crystal	case	theory	remark	isotropic hyperfine interaction with the indium-115 nucleus [MHz]	¹¹⁵In HFCC (smallest-magnitude principal component) [MHz]	¹¹⁵In hyperfine interaction along the principal axis of second-strongest coupling [MHz]	principal ¹¹⁵In hyperfine coupling constant of greatest magnitude [MHz]
InGaZnO₄ with an amorphous structure	In atom (neighbours O at 2.13, 2.17, 2.18, 2.25, 2.32 and 2.50 Å; nearest metal Zn at 3.06 Å; 4.35 Å from the defect) at an O vacancy (charge +1; the missing O was bonded to 1 In, 1 Ga and 2 Zn; nearest metals Zn at 1.6 Å, Ga at 1.9 Å, Zn at 2.3 Å, In at 3.0 Å and Ga at 3.2 Å)	r2SCAN meta-GGA	not checked against measurements; a learned potential made the glass; the structure isn't a minimum in HSE06; this method's Ga and In couplings were 30 to 70% too small in two measured radicals; the isotropic part lacks core polarization; this form is never the stable one in HSE06	66.9	66.4	66.6	67.8